{"formula": "tetragonal Ta4N5 (tantalum nitride)", "sg": "I4/m", "case": "bound O–vacancy pair, with the vacancy on the N site,, minimum-energy N position, O coordination: 5 Ta + 1 N", "xc": "PBEsol on rescaled r2SCAN geometries", "remark": "not checked against measurements", "binding energy of interstitial O to the vacancy (positive if they attract, without zero-point energy) [eV]": 5.19, "binding energy of interstitial O to the vacancy (positive if they attract, with zero-point energy from r2SCAN) [eV]": 5.23}